First-principles data

ωB97X-D3(BJ) predicts that gaseous Sc(vinyl)Cl2 (name: dichloro(vinyl)scandium) has a Hirshfeld charge on the Sc atom of 0.64 e, a Hirshfeld charge on the vinyl ligand of -0.11 e and a Hirshfeld charge on each Cl atom of -0.27 e.
ωB97X-D3(BJ) predicts that gaseous ScCl3(NHMe2)⁻ (doublet, anion of: trichloro(dimethylamine)scandium) has a Hirshfeld charge on the Sc atom of 0.15 e, a least positive Hirshfeld charge on one Cl atom of -0.42 e, a most positive Hirshfeld charge on one Cl atom of -0.40 e, a Hirshfeld charge on the dimethylamine ligand of 0.08 e, a Hirshfeld spin population on the Sc atom of 0.88 and a Hirshfeld spin population on each Cl atom of 0.02.
ωB97X-D3(BJ) predicts that gaseous ScCl3(PH3) (name: trichloro(phosphine)scandium) has a Hirshfeld charge on the Sc atom of 0.46 e, a Hirshfeld charge on each Cl atom of -0.26 e and a Hirshfeld charge on the phosphine ligand of 0.32 e.
ωB97X-D3(BJ) gives gaseous ScCl3(NHMe2)⁺ (doublet, in loosely held pieces, cation of: trichloro(dimethylamine)scandium) a Hirshfeld charge on the Sc atom of 0.74 e, a least positive Hirshfeld charge on one Cl atom of -0.22 e, a most positive Hirshfeld charge on one Cl atom of -0.17 e, a Hirshfeld spin population on the Sc atom of 0.00, a lowest Hirshfeld spin population on one Cl atom of 0.00 and a highest Hirshfeld spin population on one Cl atom of 0.01.
ωB97X-D3(BJ) gives gaseous ScCp2⁺ (singlet, cation of: bis(cyclopentadienyl)scandium) a Hirshfeld charge on the Sc atom of 0.68 e and a Hirshfeld charge on each cyclopentadienyl ligand of 0.16 e.
ωB97X-D3(BJ) gives gaseous ScCp3 (name: tris(cyclopentadienyl)scandium) a Hirshfeld charge on the Sc atom of 0.43 e and a Hirshfeld charge on each cyclopentadienyl ligand of -0.15 e.
ωB97X-D3(BJ) predicts that gaseous Sc(SH)2 (name: bis(sulfanyl)scandium) has a Hirshfeld charge on the Sc atom of 0.53 e, a Hirshfeld charge on each sulfanyl ligand of -0.26 e, a Hirshfeld spin population on the Sc atom of 0.94 and a Hirshfeld spin population on each sulfanyl ligand of 0.03.
ωB97X-D3(BJ) predicts that gaseous ScOF⁻ (doublet, anion of: fluorooxoscandium) has a Hirshfeld charge on the Sc atom of 0.09 e, a Hirshfeld charge on the O atom of -0.66 e, a Hirshfeld charge on the F atom of -0.42 e, a Hirshfeld spin population on the Sc atom of 0.99, a Hirshfeld spin population on the O atom of 0.00 and a Hirshfeld spin population on the F atom of 0.01.
ωB97X-D3(BJ) predicts that gaseous ScI2(OH) (name: hydroxodiiodoscandium) has a Hirshfeld charge on the Sc atom of 0.61 e, a Hirshfeld charge on each I atom of -0.20 e and a Hirshfeld charge on the hydroxo ligand of -0.21 e.
ωB97X-D3(BJ) predicts that gaseous ScBr2(NH2)⁺ (doublet, cation of: amidodibromoscandium) has a Hirshfeld charge on the Sc atom of 0.83 e, a least positive Hirshfeld charge on one Br atom of -0.08 e, a most positive Hirshfeld charge on one Br atom of -0.05 e, a Hirshfeld charge on the amido ligand of 0.30 e, a Hirshfeld spin population on the Sc atom of 0.00 and a lowest Hirshfeld spin population on one Br atom of 0.01.
ωB97X-D3(BJ) gives gaseous Sc(SiMe3)Cl2 (name: dichloro(trimethylsilyl)scandium) a Hirshfeld charge on the Sc atom of 0.61 e, a Hirshfeld charge on the trimethylsilyl ligand of -0.09 e and a Hirshfeld charge on each Cl atom of -0.26 e.
ωB97X-D3(BJ) predicts that gaseous Sc(MeCp)⁻ (doublet, anion of: (methylcyclopentadienyl)scandium) has a Hirshfeld charge on the Sc atom of -0.51 e, a Hirshfeld charge on the methylcyclopentadienyl ligand of -0.49 e, a Hirshfeld spin population on the Sc atom of 0.86 and a Hirshfeld spin population on the methylcyclopentadienyl ligand of 0.14.